DFT results

At the WC level, ScPd2Ni [P4/mmm] (spins ferromagnetic) shows a N(E) within ~0.4 eV of EF of 0.920 states/eV per atom, a spin polarisation of the electronic states near the Fermi level of -15.40 % and a largest single-site spin moment (m_max) of 0.211 Bohr magnetons.
According to DFT-PBEsol, Zr3PtPdNiAl3 [P-6] has a N(E) within ~0.4 eV of EF of 0.491 states/eV per atom.
At the DFT-HSE06 level, Pt9AuSn2 [P4/mmm] (+3% biaxial strain in the (001) plane, other dimensions held) shows a N(E) within ~0.4 eV of EF of 0.666 states/eV per atom, an elastic strain energy of 38.61 meV per atom and a half-trace of the in-plane stress tensor (compression negative) of 11.75 GPa.
According to DFT-r2SCAN, CoGaGe [Pnma] (-0.75% biaxial strain in the (001) plane) has a N(E) within ~0.4 eV of EF of 0.558 states/eV per atom, an elastic strain energy of 0.826 meV per atom and a half-trace of the in-plane stress tensor (compression negative) of -1.267 GPa.